Computed values

Crystal & System & Functional & Remark & Result \\
\hline
Si0.5Ge0.5(100)-(2×1), with one H on each dimer atom & etch step (*Ge)(*GeH)(*Si)SiF + HF(g) → (*Ge)(*Si)SiF2 + *GeH2 (HF breaking the Si-Ge dimer bond), at a site where one Si atom starts bonded to F at 1.61, Si at 2.36, Ge at 2.39, Ge at 2.45 Å, 1.22 nm² cell & r²SCAN+rVV10 & not checked against measurements; one random arrangement of the alloy & adsorption energy before reaction (negative if bound) -0.39 eV; ΔE_rxn (separated reactants → product) -1.53 eV \\
MgF2(110) & ligand transfer F* + Hhfac → hfac* + HF, which hands hfac to a top Mg atom (originally bonded to 5 F), 1.58 nm² cell & r²SCAN+rVV10 & not checked against measurements & adsorption energy before reaction (negative if bound) -1.56 eV; energy of the separated products relative to the separated reactants, in the most stable surface configuration found -0.69 eV \\
H-saturated Si(100)-(2×1) dimer surface, one H per dimer atom & reaction Si-H* + ZrCp(NMe2)3 → Si-Zr(C5H5)(NMe2)2* + HNMe2 (ligand exchange on a hydrogen-ended surface), cell cross-section 1.18 nm² parallel to the surface & r²SCAN+rVV10 & not checked against measurements & adsorption energy before reaction (negative if bound) -0.67 eV; reaction energy from separated reactants to separated products -0.24 eV; pre-desorption reaction energy, from separated reactants to adsorbed products -0.63 eV; desorption energy of the gaseous product 0.40 eV \\
Cu(111) clean surface & reaction B2H6 → H* + B2H5* (dissociative adsorption), cell cross-section 0.88 nm² parallel to the surface & r²SCAN+rVV10 & not checked against measurements & adsorption energy before reaction (negative if bound) -0.27 eV; reaction energy ΔE, separated reactants → product -0.59 eV; energy of the product at the best site found, relative to the separated reactants -0.64 eV \\
H-covered (0001) surface of the 4H polytype of SiC, with bilayer steps & reaction SiH2(g) + H* → SiH3* (insertion in a surface bond) at a surface C atom at a step's edge, cell cross-section 2.62 nm² parallel to the surface & HSE06-D3(BJ)//r²SCAN+rVV10 & not checked against measurements; a structure isn't fully relaxed & adsorption energy before reaction (negative if bound) -0.43 eV; reaction energy ΔE, separated reactants → product -2.53 eV \\
otherwise H-covered GaN(0001), strained by +1.5% in its plane & reaction NH3(g) + CH3* → NH2* + CH4(g) (exchange with a surface group; the molecule's H atom bonds to the surface group's C atom, and the rest of the molecule stays on the surface) at a surface Ga atom, H on three top atoms in four, a neighbouring Ga bears H, 1.08 nm² cell & ωB97M-V//r²SCAN+rVV10 & not checked against measurements & adsorption energy before reaction (negative if bound) -1.96 eV; reaction energy from separated reactants to separated products -0.61 eV; pre-desorption reaction energy, from separated reactants to adsorbed products -0.67 eV; desorption energy of the gaseous product 0.07 eV \\
β-Si3N4(0001) with NH2 and NH coverages of 6.0 and 6.0 nm⁻² & etch step (*N)SiF3 + MeOH(g) → *NH + SiF3(OCH3)(g) (MeOH breaking the last Si-N back bond; once the site has reacted with 2 HF; the site also has a dative bond), computational cell spanning 1.50 nm² in the surface plane & HSE06-D3(BJ)//r²SCAN+rVV10 with a ωB97M-V cluster correction & not checked against measurements; the reference surface relaxed to a lower form & reactant adsorption energy (negative if bound) -0.55 eV; reaction energy from separated reactants to separated products -0.22 eV; energy change on forming the adsorbed products from the separated reactants -1.02 eV; desorption energy of the gas-phase product 0.80 eV \\
α-cristobalite SiO2(101) terminated by 4.9 non-geminal single silanol groups per nm² & reaction O-SiMe2(NMe2)* + H2O2 → O-SiMe(NMe2)(OMe)* + H2O (oxidant's insertion; following O-H* + SiMe2(NMe2)2 → O-SiMe2(NMe2)* + HNMe2; the grafted Si is bonded to one O of the surface), cell cross-section 1.63 nm² parallel to the surface & rev-vdW-DF2//r²SCAN+rVV10 & not checked against measurements & adsorption energy before reaction (negative if bound) -0.63 eV; reaction energy from separated reactants to separated products -3.41 eV; ΔE_rxn from the separated reactants to the separated products, at the most favourable site found -3.58 eV; pre-desorption reaction energy, from separated reactants to adsorbed products -4.14 eV; desorption energy of the gaseous product 0.73 eV \\